First-principles data

When the band of the symmetric N-H stretch of hydrogen-bonded NH2 bonded to Si (one mode per cell) at the reacting site after the step N-H* + Hf(NEtMe)4 → N-Hf(NEtMe)3* + HNEtMe on α-cristobalite SiO₂(101) surface with 4.9 NH₂/nm² (1.6 nm² per periodic cell) is calculated with r2SCAN+rVV10 (remark: not checked against measurements; one of several forms of this termination; the product may have lower forms), the IR intensity per cell with the field normal to the surface is 66 km/mol. We ran PBEsol on the band of the Ge-H stretch of GeH bonded to Ge and two Si (one mode per cell) at the reacting site after the step SiH4(g) → SiH3* + H* (at two bonded surface atoms (bare Ge and bare Ge)) on otherwise H-covered Si(110) (1.3 nm² cell) (remark: not checked against measurements; the product may have lower forms; rough, from few k-points) and found that its in-plane infrared intensity Ix + Iy per cell is 120 km/mol.